DFT results

Task: estimate the r2SCAN result for the 119Sn Mössbauer spectrum of Ti2Pt2SnSi [Pm].
Answer: mean isomer shift δ with respect to CaSnO3 or SnO2 1.47 mm/s